Calculated properties

Task: estimate the r2SCAN+SOC result for Ag at the Pd position in tetragonal AuPd2Zn3 (P4/mmm) (x_Ag = 12.5%).
Answer: density of states within about 0.4 eV of the Fermi level 0.304 states/eV per atom

Q: What does r2SCAN give for the (110) facet of tetragonal AlCuPdZn (P4mm) (8.6 Å thin film)?
A: The density of states within about 0.2 eV of the Fermi level is 0.319 states/eV per atom.

Q: What does r2SCAN+rVV10 give for Mn at the Ti position in LiNbO3-type zinc metatitanate (R3c) (substituted fraction x = 1/8)?
A: The net spin moment of the cell is 3 μB and the largest spin moment on one atom is 2.601 μB.

Q: What does r2SCAN give for monoclinic ordered Ba0.75Sr0.25 (C2/m)?
A: The volume is 64.8 Å³/atom.